GFN1-xTB (tight binding) run on Co3NiSi8 (Cmmm), [010] axis strained uniaxially by -1% finished: energy relative to the unstrained cell = 0.272 meV/atom, uniaxial stress, positive in tension = -0.705 GPa
PBE+D3(BJ) run on NbPtS4 (P2/m) finished: density = 6.109 g/cm³, mean distance to the nearest neighbour = 2.425 Å, lattice constant a = 5.429 Å, lattice constant b = 3.497 Å, lattice constant c = 5.960 Å, β of the conventional cell = 90.81 °
DFT-PBEsol run on Sn2Ge2SeTe3 (Cm) (remark: doubtful: it includes the strain energy of another functional's geometry) finished: energy of formation = -0.20 eV/atom
DFT-PBE run on TaMnB4 (P6_3mc), ISPIN = 1 finished: calculated band gap = 0.00 eV
rev-vdW-DF2 run on PbGeS2 (Pmc21) finished: longest distance from S to its first shell of neighbours = 2.507 Å
vdW-DF-cx run on TaHf3Si3Ge (Pm), at the lattice parameters of TaTi3Si3Ge finished: density of states within about 0.2 eV of the Fermi level = 0.449 states/eV per atom
DFT-PBEsol run on CdZnPbGeO6 (R3) finished: volume = 11.9 Å³/atom
HSEsol run on Ca2ZrTiO6 (P4/mmm) finished: calculated band gap = 3.04 eV
DFT-r2SCAN run on Cu2CoVF7 (Imma) finished: net moment = 0.09 μB/atom
DFT-PBE run on PtCu2 (C2/m) finished: density = 13.37 g/cm³, mean distance to the nearest neighbour = 2.584 Å, lattice constant a = 11.41 Å, lattice constant b = 2.724 Å, lattice constant c = 5.316 Å, β of the conventional cell = 104.3 °
PET-OMat-S (machine-learned potential) run on ordered ZnS0.5Se0.5 (P3m1) finished: volume = 21.9 Å³/atom
DFT-PBE run on SrBiNO2 (I4/mcm), external pressure of 2.5 GPa (remark: doubtful) finished: density of states within about 0.2 eV of the Fermi level = 0.578 states/eV per atom
HSE06@PBE run on ordered Cs0.5Na0.5Cl (R-3m) finished: calculated band gap = 5.86 eV
DFT-PBEsol run on rhombohedral LaOF (R-3m) finished: static permittivity = 14.3
DFT-PBEsol run on GaSe, sheet finished: mean electron mass = 0.15 m_e
DFT-r2SCAN run on ordered Cd0.8Zn0.2Te (Imm2), -2% isotropic strain within the (001) plane finished: lattice constant a = 4.473 Å, lattice constant b = 22.43 Å, lattice constant c = 6.638 Å, density = 5.749 g/cm³, mean distance to the nearest neighbour = 2.751 Å, shortest distance from Te to its first shell of neighbours = 2.644 Å